r2SCAN gives intermetallic Ca<sub>5</sub>Rh<sub>2</sub>(001) (space group C2/c, no. 15) (outermost layer half a layer of Ca, subsurface Ca and CaRh) a work function Φ of 2.69 eV.
r2SCAN gives the (010) surface of Ca3Ag4In2 (space group C2/m) (ending in Ca3Ag4In2 over Ca3Ag4In2) a work function Φ of 3.60 eV.
r2SCAN gives intermetallic Ir<sub>2</sub>Al<sub>5</sub>(10-10) (space group P6<sub>3</sub>/mmc, no. 194) (outermost layer Al, subsurface 2 Ir) a work function Φ of 4.33 eV.
r2SCAN gives the (111) surface of ScAu (space group Pm-3m) (ending in Au over Sc) a work function Φ of 3.76 eV.
r2SCAN predicts that intermetallic Y<sub>6</sub>GaAl<sub>2</sub>(011) (space group Immm, no. 71) (outermost layer half a layer of Ga, subsurface YAl) has a work function Φ of 3.70 eV.
In the lab, Te (P3121) shows a work function of 4.72 eV. r2SCAN+rVV10 gives tellurium(110) (space group C2/m, no. 12) (outermost layer Te, subsurface Te and Te) a work function Φ of 4.73 eV.
r2SCAN gives intermetallic Y<sub>3</sub>Ni<sub>6</sub>Ga<sub>2</sub>(211) (space group Im-3m, no. 229) (outermost layer Ga (out of Ni<sub>6</sub>Ga<sub>2</sub>), subsurface 2 Y, 2 Ni (out of 3 Ni) and 2 Ga) a work function Φ of 3.71 eV.
r2SCAN gives uranium diarsenide(001) (space group P4/nmm, no. 129) (outermost layer As, subsurface U) a work function Φ of 4.94 eV.